* SrMnTeO6 (P312): HSE12 effective mass of electrons 2.07 m0
* NbCo7 (Fm-3m), Ti_Nb defect, 1 out of 4: r2SCAN meta-GGA (remark: doubtful) DOS within ~0.4 eV of EF 0.760 states/eV per atom, spin polarization near the Fermi level -60.98 %, total spin magnetic moment of the cell 39.56 μ_B, highest spin magnetic moment among all atomic sites 2.072 μ_B
* MnFe6Ge6 (P6/mmm), (10-11)-oriented surface, film thickness 3.8 Å: PBEsol+DMFT largest screened d-shell local moment in the paramagnetic phase 3.701 μ_B, largest instantaneous d-shell moment m_inst 3.819 μ_B
* In5ScN6 (Pmm2): MACE-MPA-0 (machine-learned potential) Debye temperature derived from elastic moduli 358.3 K